Computed values

Crystal	Symmetry	Case	Method	Remark	Surface energy σ [J m-2]
Sr2P	Fd-3m	(001) surface, 6.2 Å film	r²SCAN+D3(BJ)	-	0.5
V4GeSiN2(11-20) surface	No. 187	slab thickness = 4.4 Å	DFT-LDA	doubtful: it includes the strain energy of another functional's geometry	2.4
MgZn3O4	Cmcm	(110) surface, 11.0 Å film	rigid-ion Morse (force field)	-	0.9
La4InTe3	I4/mmm	(100) surface, 9.6 Å film	GGA-PBEsol	-	0.6